Au2PdSn (space group I-4m2) | LDA | electronic density of states near the Fermi level (within about 0.2 eV): 0.457 states/eV per atom | Fermi-surface average of v_F: 6.724 10⁵ m/s